First-principles data

ωB97M-V//r²SCAN+rVV10 run on amorphous SiO2 with 4.1 OH per nm², etch step (*O)3Si(OH) + HF(g) + HF(g) → (*O)2SiF(OH) + *OH + HF(g) (HF breaking the Si-O back bond, with a second HF as the proton's relay), at a site where one Si atom starts bonded to O at 1.60, O at 1.63, O at 1.64, O at 1.64 Å, 1.45 nm² cell (remark: not checked against measurements; a better way to the gas may need less; one patch of a glass that a learned potential made; one site of one small amorphous model; the surface is metastable, as it has a lower form) finished: product desorption energy = 0.23 eV